Computed values

HISS+SOC predicts that the (11-20) surface of LiLuSTe (P3m1) (10.2 Å film) has a calculated minimum direct band gap of 3.006 eV.
PBEsol predicts that a neutral In-on-Pd antisite (site 4 of 4) in Pd9In2Sb (P4/mmm) (24-atom cell, from the pure elements) has a formation energy of -0.28 eV.
HSE06 gives Rb$_{2}$BaCd$_{2}$Se$_{2}$S$_{2}$ (No. 8) a density of 4.211 g/cm3, an average nearest-neighbour interatomic distance of 2.859 Å, an a-axis length of 17.17 Å, a b of 4.417 Å, a lattice parameter c of 8.527 Å and a lattice parameter β (conventional cell) of 113.0 deg.
HSEsol gives Sc$_{2}$SbS (No. 160) a density of states within about 0.2 eV of the Fermi energy of 0.459 states/eV per atom and an average Fermi velocity of 4.246 10⁵ m/s.
r2SCAN+rVV10 predicts that the point defect Zn$_{Cu}$ (6-fold site) in ScCu$_{5}$ (No. 191) (1 of 30 replaced) has a substitution energy of -0.20 eV.
PBEsol+D3 predicts that the Mg$_{3}$Zn$_{2}$In (110) surface (No. 123) (slab thickness = 6.9 Å) (remark: doubtful: the cells may differ in a second way, such as a distortion that only some of them made, so their differences needn't come from the stated change) has an E$_{vac}$ − E$_{F}$ of 4.03 eV.
HSE06 gives La$_{3}$Pt$_{4}$Ga$_{4}$ (No. 12) a density of states within about 0.4 eV of the Fermi energy of 0.401 states/eV per atom.
HSE06 predicts that SrMgAg$_{2}$Zn$_{2}$ (No. 164) has a density of states within about 0.2 eV of the Fermi energy of 0.347 states/eV per atom.
HSE06 predicts that the sodium aurate (100) surface (No. 63) (slab thickness = 9.0 Å) has an EA of 3.20 eV.
HSE06 predicts that Ni$_{2}$Cu$_{3}$Al$_{4}$In (No. 8) (remark: doubtful: it includes the strain energy of another functional's geometry) has a ΔE$_{f}$ of -0.29 eV atom⁻¹.
PET-OMat-S (machine-learned potential) predicts that Ru$_{3}$Ni$_{2}$Cu (No. 5) has a ΔE$_{f}$ of 0.17 eV atom⁻¹.
HISS predicts that the NaNpCO$_{5}$ (100) surface (No. 31) (slab thickness = 9.7 Å) has a calculated VBM–CBM gap of 1.90 eV.